DFT results

formula & system & method & remark & IR band strength gained per cell, quoted for a single line with the same peak height [km/mol] \\
\hline
clean Si0.25Ge0.75(001)-2×1 & gain peak (mostly the symmetric B-H stretch of BH2 bonded to Si) in the infrared difference spectrum (after less before, reacting groups only, field normal to the surface, 20 cm-1 line width) of the step BH3(g) → BH2* + H* (at the two atoms of one dimer (bare Si and bare Si)), 2.5 nm² cell & r2SCAN+rVV10 & not checked against measurements; the product may have lower forms & 27 \\
hydroxylated α-cristobalite SiO$_2$(101) (single silanols, 4.9 OH/nm²) & gain peak (mostly the bend of NH bonded to N and Ru) in the infrared difference spectrum (after less before, reacting groups only, field normal to the surface, 20 cm-1 line width) of the step O-Ru(EtCp)* + N2H4 → O-Ru(NHNH2)* + EtCpH (earlier: Ru(EtCp)(dmpd) binds at O-H and loses dmpd as Hdmpd; dmpd = 2,4-dimethylpentadienyl), in-plane cell area of 1.6 nm² & r2SCAN+rVV10 & not checked against measurements; the product may have lower forms & 4.5 \\
amorphous InGaZnO4 with 6.9 OH per nm² & gain peak (mostly the O-H stretch of OH bonded to Ga) in the infrared difference spectrum (after less before, reacting groups only, field normal to the surface, 20 cm-1 line width) of the step O-H* + SiMe3(NMe2) → O-SiMe3* + HNMe2, 1.2 nm² cell & r2SCAN+rVV10 & not checked against measurements; one small patch, and a learned potential made the glass; the product may have lower forms & 2.0 \\
clean (2 × 1) Ge(001) surface & gain peak (mostly the Si-H stretch of SiH2 bonded to C and Ge) in the infrared difference spectrum (after less before, reacting groups only, field normal to the surface, 20 cm-1 line width) of the step SiH3CH3(g) → SiH2CH3* + H* (at the two atoms of one dimer (bare Ge and bare Ge)), in-plane cell area of 2.6 nm² & r2SCAN+rVV10 & not checked against measurements; the product may have lower forms & 24 \\
bare Cu(111) & gain peak (mostly the antisymmetric deformation of CH3 bonded to N) in the infrared difference spectrum (after less before, reacting groups only, field normal to the surface, 20 cm-1 line width) of the step SiMe3(NMe2) → SiMe3* + NMe2*, 0.9 nm² cell & r2SCAN+rVV10 & not checked against measurements; the product may have lower forms & 2.9 \\
Y$_2$O$_3$(111) (bixbyite, hydroxylated, 3.1 bridging OH/nm²) & gain peak (mostly the antisymmetric C-H stretch of CH3 bonded to Si; the lower in wavenumber of 2 such) in the infrared difference spectrum (after less before, reacting groups only, field normal to the surface, 20 cm-1 line width) of the step O-H* + SiMe3(NMe2) → O-SiMe3* + HNMe2, in-plane cell area of 1.9 nm² & r2SCAN+rVV10 & not checked against measurements; the product may have lower forms & 4.9 \\
NH$_2$/NH-terminated β-Si$_3$N$_4$(0001) (6.0 NH$_2$ nm⁻², 6.0 NH nm⁻²) & gain peak (mostly the antisymmetric N-H stretch of weakly hydrogen-bonded NH2 bonded to Si) in the infrared difference spectrum (after less before, reacting groups only, field normal to the surface, 20 cm-1 line width) of the step N-HfCl3* + N2H4 → N-HfCl2(NHNH2)* + HCl (earlier: HfCl4 binds at N-H and loses Cl as HCl), in-plane cell area of 1.5 nm² & r2SCAN+rVV10 & not checked against measurements; the product may have lower forms & 5.4 \\
hydroxylated α-Al$_2$O$_3$(0001) surface with 15.3 bridging OH groups per nm² & gain peak (mostly the O-H stretch of weakly hydrogen-bonded OH bonded to two Al) in the infrared difference spectrum (after less before, reacting groups only, field normal to the surface, 20 cm-1 line width) of the step O-SiMe3* + TiCl4 → O-TiCl3* + SiMe3Cl (earlier: SiMe3(NMe2) binds at O-H and loses NMe2 as HNMe2), in-plane cell area of 1.4 nm² & r2SCAN+rVV10 & not checked against measurements; the product may have lower forms & 46 \\